Computed values

compound & functional & real permittivity ε′ at 633 nm & imaginary relative permittivity (2nk) at 633 nm \\
\hline
A15 Ta$_{3}$Ge & r2SCAN & 4.1 & 30 \\